DFT results

Task: estimate the hybrid DFT (HSE06) result for an O-for-P substitution complexed with a vacancy on the Ga sublattice (OP–VGa) in GaP (remark: v_Ga can rearrange into a lower defect).
Answer: binding energy (positive if they attract) (O_P(+1) + v_Ga(-1) → O_P–v_Ga(0)) 1.88 eV, binding energy (positive if they attract) (O_P(+1) + v_Ga(-2) → O_P–v_Ga(-1)) 2.11 eV and binding energy (positive if they attract) (O_P(+1) + v_Ga(-3) → O_P–v_Ga(-2)) 2.41 eV